DFT results

Formula	Symmetry	Theory	Remark	Energy relative to the rock-salt phase [meV per atom]
hexagonal C1 Ti1	P-6m2	revPBE	doubtful: it includes the strain energy of another functional's geometry	665.4
RbBr	P63/mmc	PBE	-	40.91
GeSb	P63/mmc	LDA (VWN)	doubtful: it includes the strain energy of another functional's geometry	35.78
alpha-GeSe	Pnma	PET-OMAD-S (machine-learned potential)	doubtful: it includes the strain energy of another functional's geometry	10.95
hexagonal N1 Nb1	P63mc	PBEsol	doubtful: it includes the strain energy of another functional's geometry	286.0
ScAs	F-43m	MACE-MPA-0 (machine-learned potential)	-	482.7
orthorhombic GeTe	-	LDA	doubtful	-2.57
B2 PbSe	-	rev-vdW-DF2	-	209.0